[DFT-r2SCAN] Sb at the coincidence interface of Cu(111) with Ti-terminated TiN(111), substituting on the most open Cu site, one solute atom per 0.66 nm², matched at 4:3 surface cells, rotated by 30°, TiN strained by -2.4% and -2.4% (remark: not checked against measurements; an idealized interface, with no sites tried inside the TiN): segregation energy relative to a substitutional site in bulk Cu (negative = favorable segregation) = -0.45 eV